Calculated properties

| crystal | symmetry | method | result |
|---|---|---|---|
| Cu2BeGeSe4 | I-4 | an independent-particle absorption spectrum (r2SCAN, shifted to HSE06's gap) | calculated height of the onset of absorption above the band gap 0.17 eV |
| kesterite Ag2ZnGeS4 | I-4 | Boltzmann equation in r2SCAN+rVV10 | share of the lattice thermal conductivity that is tunnelling between modes at 300 K by the Boltzmann equation in r2SCAN 19.02 %; ratio of the best direction's lattice thermal conductivity to the worst's at 300 K by the Boltzmann equation in r2SCAN 1.30; lattice thermal conductivity in its worst direction at 300 K by the Boltzmann equation in r2SCAN 0.57 W/(m K); mean width of the phonons, as a share of their frequency, at 300 K by the Boltzmann equation in r2SCAN 4.36 %; mean lattice thermal conductivity in r2SCAN with dispersion forces at 300 K 0.687 W/(m K) |